DFT results

According to HSE06, cerium on the germanium site in α-quartz germanium dioxide (remark: less sure for a partly filled d or f shell; the host's gap may be too narrow; not checked against measurements) has a transition level above valence band (0/-1) of 4.75 eV and a transition level below conduction band (0/-1) of 0.83 eV. At the HSE06 ΔSCF on r2SCAN+rVV10 geometries level, a C atom (bonded to 3 H and C; one of 3 alike) of intact adsorbed GaEt3 on clean AlN(10-10) slab (adsorbate coverage of 1.08 per nm²) (remark: not checked against measurements; at best metastable, as a reacted form is lower) shows a core-level C 1s binding-energy shift (relative to C bonded to 3 H and C in gaseous GaEt3) of -0.19 eV.